{"formula": "amorphous In-Ga mixed oxide with a molar In-to-Ga ratio of 2:1", "case": "H atom (neighbours Ga at 1.93 Å (which has 4 O), In at 2.00 Å (5 O), In at 2.23 Å (3 O); nearest O at 2.45 and 2.52 Å) at an O vacancy with one H 2.6 Å away (charge -1; as H on metal; the missing O was bonded to 3 In and 1 Ga; the metals nearest to the vacant site are In at 1.7 Å, Ga at 2.2 Å, In at 2.2 Å, Ga at 2.5 Å and Ga at 3.5 Å)", "xc": "r²SCAN", "remark": "such values missed their lab check, which had only other elements; a learned potential made the glass; metals trap two of the electrons, and in HSE06 such forms are almost never as stable as charge +1", "nuclear quadrupole coupling constant C_Q of ²H [MHz]": 0.031, "EFG asymmetry parameter η": 0.79}
{"formula": "amorphous Ga-Zn mixed oxide with a molar Ga-to-Zn ratio of 1:5", "case": "H atom (neighbours Zn at 1.67 Å (which has 2 O), Zn at 1.88 Å (3 O), Zn at 2.04 Å (4 O); nearest O at 2.52 and 2.64 Å) at an O vacancy holding two H (charge 0; as two H on metals; the missing O was bonded to 1 Ga and 3 Zn; nearest metals Zn at 1.6 Å, Ga at 2.0 Å, Zn at 2.2 Å, Zn at 2.3 Å and Ga at 3.3 Å)", "xc": "r²SCAN", "remark": "such values missed their lab check, which had only other elements; a learned potential made the glass", "nuclear quadrupole coupling constant C_Q of ²H [MHz]": 0.039, "EFG asymmetry parameter η": 0.64}
{"formula": "amorphous In-Zn oxide (In:Zn = 5:1)", "case": "H atom (neighbours Zn at 1.70 Å (which has 3 O), In at 1.90 Å (5 O), In at 2.26 Å (5 O); nearest O at 2.35 and 2.39 Å) at interstitial H (charge -1; as H on metal; nearest metals Zn at 1.7 Å, In at 1.9 Å, In at 2.3 Å, In at 3.1 Å and In at 3.4 Å)", "xc": "HSE06 on r2SCAN geometries", "remark": "such values missed their lab check, which had only other elements; a learned potential made the glass; usually not the lowest form at this charge", "nuclear quadrupole coupling constant C_Q of ²H [MHz]": -0.047, "EFG asymmetry parameter η": 0.85}
{"formula": "amorphous In-Ga oxide (In:Ga = 1:5)", "case": "H atom (of a hydroxyl; nearest O at 0.969 and 2.23 Å; its O has Ga at 1.95 Å (which has 5 O), In at 2.20 Å (6 O)) at interstitial H (charge -1; as a hydroxyl; nearest metals Ga at 2.5 Å, In at 2.7 Å, Ga at 2.7 Å, Ga at 2.9 Å and Ga at 2.9 Å)", "xc": "LAK on r2SCAN geometries", "remark": "such values missed their lab check, which had only other elements; a learned potential made the glass; metals trap two of the electrons, and in HSE06 such forms are almost never as stable as charge +1", "nuclear quadrupole coupling constant C_Q of ²H [MHz]": 0.280, "EFG asymmetry parameter η": 0.08}
{"formula": "amorphous Ga-Zn mixed oxide with a molar Ga-to-Zn ratio of 2:1", "case": "H atom (neighbours Zn at 1.63 Å (which has 3 O), Ga at 1.79 Å (4 O); nearest O at 2.39 and 2.60 Å) at an O vacancy holding one H (charge +1; as H on metal; the missing O was bonded to 2 Ga and 2 Zn; nearest metals Zn at 1.9 Å, Ga at 1.9 Å, Zn at 2.4 Å, Ga at 2.4 Å and Zn at 3.4 Å)", "xc": "r²SCAN", "remark": "such values missed their lab check, which had only other elements; a learned potential made the glass", "nuclear quadrupole coupling constant C_Q of ²H [MHz]": 0.071, "EFG asymmetry parameter η": 0.31}
{"formula": "amorphous InGaZnO_x (In/Ga/Zn molar ratio 1/4/1)", "case": "H atom (neighbours Ga at 1.52 Å (which has 3 O), In at 2.10 Å (4 O); nearest O at 2.52 and 2.52 Å) at an O vacancy holding one H (charge -1; as H on metal; the missing O was bonded to 1 In and 2 Ga; nearest metals In at 1.7 Å, Ga at 1.9 Å, Ga at 1.9 Å, Ga at 3.2 Å and Ga at 3.6 Å)", "xc": "r²SCAN", "remark": "such values missed their lab check, which had only other elements; a learned potential made the glass; metals trap two of the electrons, and in HSE06 such forms are almost never as stable as charge +1", "nuclear quadrupole coupling constant C_Q of ²H [MHz]": 0.098, "EFG asymmetry parameter η": 0.13}
{"formula": "amorphous Ga-Zn oxide (Ga:Zn = 5:1)", "case": "H atom (of a hydroxyl; nearest O at 0.968 and 2.68 Å; its O has Ga at 1.89 Å (which has 4 O), Ga at 1.94 Å (4 O)) at interstitial H (charge +1; as a hydroxyl; nearest metals Ga at 2.5 Å, Ga at 2.6 Å, Ga at 3.1 Å, Ga at 3.4 Å and Ga at 3.5 Å)", "xc": "LAK on r2SCAN geometries", "remark": "such values missed their lab check, which had only other elements; a learned potential made the glass", "nuclear quadrupole coupling constant C_Q of ²H [MHz]": 0.293, "EFG asymmetry parameter η": 0.09}
{"formula": "InGaZnO₄ (amorphous, low density, 5.24 g/cm³)", "case": "H atom (neighbours Zn at 1.65 Å (which has 3 O), In at 2.08 Å (4 O); nearest O at 2.65 and 2.88 Å) at an O vacancy holding one H (charge -1; as H on metal; the missing O was bonded to 2 In and 1 Zn; nearest metals In at 1.5 Å, In at 1.8 Å, Zn at 2.1 Å, Ga at 3.3 Å and Zn at 3.5 Å)", "xc": "r²SCAN", "remark": "such values missed their lab check, which had only other elements; a learned potential made the glass; it may ionize in a larger cell; metals trap two of the electrons, and in HSE06 such forms are almost never as stable as charge +1", "nuclear quadrupole coupling constant C_Q of ²H [MHz]": 0.049, "EFG asymmetry parameter η": 0.32}
{"formula": "amorphous InGaZnO_x (In/Ga/Zn molar ratio 3/2/1)", "case": "H atom (neighbours In at 1.79 Å (which has 5 O), Ga at 1.91 Å (4 O); nearest O at 2.29 and 2.39 Å) at interstitial H (charge -1; as H on metal; nearest metals In at 1.8 Å, Ga at 1.9 Å, Ga at 2.3 Å, In at 2.6 Å and Ga at 3.7 Å)", "xc": "HSE06 on r2SCAN geometries", "remark": "such values missed their lab check, which had only other elements; a learned potential made the glass; usually not the lowest form at this charge; includes a lasting rearrangement of the glass", "nuclear quadrupole coupling constant C_Q of ²H [MHz]": 0.046, "EFG asymmetry parameter η": 0.50}